## Y₂Pd₂Al (P4/mbm)
DFT-r2SCAN results
lattice constant a: 7.482 Å
lattice constant c: 3.773 Å
density: 6.567 g/cm³
mean distance to the nearest neighbour: 2.808 Å
shortest distance between two atoms: 2.778 Å

## G-phase MnAl₁₂, point defect Cr_Al, substituted fraction x = 1/24
SCAN results
remark: doubtful: the run may have ended in a false, metastable or unconverged electronic or spin state
density of states within about 0.4 eV of the Fermi level: 0.371 states/eV per atom
spin polarisation near the Fermi level: -12.82 %
net spin moment of the cell: 6.074 μB

## Zr6AlO (R-3), neutral Al vacancy, 32-atom cell, from the pure elements
DFT-PBEsol results
defect formation energy: 3.72 eV

## Sc₃As₂Te (P6₃/mmc), point defect V_As[0], simulation box of 48 atoms
TM results
density of states within about 0.4 eV of the Fermi level: 0.367 states/eV per atom

## Ga5Al2P3Sb4 (Cm), Ge substituting for Ga (site 3 of 5), 1 in 15
TM results
computed gap between filled and empty levels: 0.000 eV

## SrPdSi (P2₁3), (001) facet, 6.5 Å thick layer
DFT-r2SCAN results
surface energy: 1.10 J/m²

## GaAl₂In₂BP₆ (Cm)
DFT-HSE06 results
volume: 20.3 Å³ per atom

## MoBr₄ (C2/m)
mBEEF results
largest spin moment on one atom: 0.942 μB

## Ba₂Ag₂Se₃ (P1̄), point defect Ni_Ag (site 2 of 2), substituted fraction x = 1/8
MACE-MPA-0 (machine-learned potential) results
substitution energy: 0.98 eV

## SrCaPd₂P₂ (Pmm2)
DFT (LDA) results
remark: doubtful: it includes the strain energy of another functional's geometry
energy of mixing from CaPdP and SrPdP in the Pmc21 structure: 12.23 meV/atom

## Fr₂RbNbTe₄ (I4̄2m), (100) facet, 9.2 Å thick layer
DFT-PBEsol results
remark: doubtful: the cells may differ in a second way, such as a distortion that only some of them made, so their differences needn't come from the stated change
computed band gap: 1.21 eV

## PtNiCu2Al6 (Cm), Mn substituting for Pt, 1 in 4
r2SCAN+rVV10 results
density of states within about 0.4 eV of the Fermi level: 0.238 states/eV per atom

## Hf₂V₃Fe (P6₃/mmc)
DFT-PBEsol results
bulk modulus: 178 GPa

## Na₂SiTeO₆ (R3), point defect V_Te[0], simulation box of 40 atoms
DFT-r2SCAN results
largest spin moment on one atom: 0.726 μB

## TaNbC2 (P4/nmm), (100) surface, 7.9 Å film
DFT-PBEsol results
density of states within about 0.2 eV of the Fermi level: 0.468 states/eV per atom

## Ta₄CoIr₃Ge₄ (R3m)
DFT-r2SCAN results
energy of formation: -0.30 eV per atom